First-principles data

In2AlBO6 (space group R32); revTPSS; volume per atom 12 Å3/atom
rock-salt TiN (space group Fm-3m); DFT (PBE); electronic density of states near the Fermi level (within about 0.4 eV) 0.395 states/eV per atom
Hf5Zr2N7 (space group Immm, #71), O-on-N substitution (O_{N}) (site 3 of 4), 7.14% O; DFT-LDA; electronic density of states near the Fermi level (within about 0.4 eV) 0.300 states/eV per atom
LiInO2 (space group I41/amd); HSE06@PBE; calculated lowest direct band-gap energy E_dir 3.781 eV
Ga13C2(11-20) surface (space group R-3m, #166), 7.6 Å film; DFT (PBEsol); mean nearest-neighbour (NN) spacing 2.188 Å; z_max − z_min of the slab's atomic positions 6.826 Å; minimum distance between any two atoms 1.982 Å
KAgIn2Se2 (space group P-3m1, #164); SevenNet-0 (machine-learned potential); Hill shear modulus 9.61 GPa; isotropic Young's modulus in the Voigt–Reuss–Hill (VRH) scheme 26.45 GPa; elastic stiffness c11 44.55 GPa; elastic stiffness c12 27.58 GPa; elastic stiffness c13 31.68 GPa; elastic stiffness c33 54.10 GPa
Ni3Ga4(001) surface (space group C2/m, #12), 4.6 Å film; DFT (PBE); electronic density of states near the Fermi level (within about 0.2 eV) 0.567 states/eV per atom
GaP (space group C2/m), neutral Ga interstitial, under -1% of biaxial strain in the (11-20) plane, 36-atom cell; DFT (PBE); calculated max. energy gap near EF 0.808 eV; calculated energy of the lowest unoccupied state relative to the highest occupied state 0.000 eV; vs expt.: undoped GaP (zinc-blende, F-43m): band gap = 2.3 eV (indirect)
MnP-type palladium monosilicide(001) surface, 9.1 Å film; DFT-LDA; electronic density of states near the Fermi level (within about 0.2 eV) 0.463 states/eV per atom
Li4Mg2AuGa(11-20) surface (space group R3m, #160), 9.2 Å film; DFT (PBE); work function 3.6 eV
Fe3CoPdNi (space group Amm2); r2SCAN meta-GGA; electronic density of states near the Fermi level (within about 0.2 eV) 0.801 states/eV per atom; spin polarisation in the vicinity of the Fermi level -65.82 %; largest on-site spin moment 3.054 μ_B
rutile-type silica, B-on-Si substitution (B_{Si}), 1 in 8; DFT (PBE); substitution energy 4.7 eV
MgCdS2 (space group P4/mmm), P substituting for S (next to 2 Cd and 4 Mg), 1 in 16; r2SCAN meta-GGA; lattice parameter a 3.792 Å; lattice constant c 5.333 Å; average distance from the impurity site to the 6 nearest atoms 2.653 Å; ΔV_atom/V_atom 0.170 %
SnGeSi6 (space group Cm, #8); r2SCAN meta-GGA; aggregate shear-wave velocity VS 4.174 km s⁻¹; Debye characteristic temperature from elastic data 490.7 K
molybdenum diphosphide (MoP2) (space group Cmc21, #36), (010)-oriented surface, 22.3 Å film; DFT (PBEsol); γ_surf 1.6 J/m^2
Cu3BrI2 (space group Imm2, #44); PW91; calculated lowest direct band-gap energy E_dir 0.547 eV
Bi2Sb4Te9 (space group C2/m, #12), isolated sheet, 1 layer; PBE+D3(BJ); CBM depth below vacuum 4.2 eV
hexagonal lanthanum oxide(0001) surface (space group P-3m1, #164), 12.4 Å film; DFT-LDA; CBM depth below vacuum 2.0 eV; vs expt.: La2O3 (P-3m1): electron affinity = 1.9 eV
NaCl-type potassium hydride; DFT (PBEsol); relative permittivity εr (electronic contribution, averaged over directions) 2.846; direction-averaged n(0) 1.687; linear birefringence (e-ray index minus o-ray index) 0.000; vs expt.: refractive index = 1.453 (cubic, at 589 nm)
SrPt2 (space group Fd-3m, #227); r2SCAN meta-GGA; volume per atom 20 Å3/atom
MgCd4STe4(010) surface (space group Cm, #8), 6.9 Å film; r2SCAN meta-GGA; ionization energy 5.7 eV
rocksalt nickel oxide; DFT (PBE) (remark: not the ground state); magnetization M 0.8 μ_B/atom
BiSbIBr5, isolated sheet; DFT (PBE) (remark: doubtful: the cell and its end members may not have kept one structure); mixing energy relative to isostructural BiSbI6 and BiSbBr6 sheets 1.116 meV/atom
Mo4Se5STe2, isolated sheet; LAK (remark: doubtful: it includes the strain energy of another functional's geometry); mixing energy relative to isostructural Mo2S3Te and Mo2Se3Te sheets 1.527 meV/atom
3C-silicon carbide, As-on-C substitution (As_{C}), 1 in 27; HSE03 (remark: doubtful); net μ_spin per cell 0.250 μ_B; largest on-site spin moment 0.005 μ_B
GeSi7 (space group Cmm2, #35); DFT (PBE); formation energy 0.1 eV/atom
Mg3Cd3S3Te2Se(10-10) surface (space group P31m, #157), 6.5 Å film; RPBE; ionization energy 5.7 eV
W2SSe3 (space group P3m1, #156), vanadium-on-W substitution (next to 3 S and 3 Se), 1 in 8; DFT (PBE); calculated max. energy gap near EF 0.695 eV; calculated energy of the lowest unoccupied state relative to the highest occupied state 0.000 eV
ScInGa2O6 (space group R3, #146); DFT (PBEsol); calculated max. energy gap near EF 2.801 eV; calculated energy of the lowest unoccupied state relative to the highest occupied state 2.801 eV
Ta2NbVSe16 (space group I422); r2SCAN meta-GGA (remark: doubtful: it includes the strain energy of another functional's geometry); mixing energy relative to TaNbSe8 and TaVSe8 in the P422 structure -11.31 meV/atom
WSeTe (space group P63mc, #186), isolated sheet, 3 layers; DFT-LDA (remark: doubtful); work function 3.6 eV
LuScSi2O7 (space group C2), N substituting for O (site 4 of 4), 1 in 21; r2SCAN meta-GGA; net μ_spin per cell 1 μ_B; largest on-site spin moment 0.534 μ_B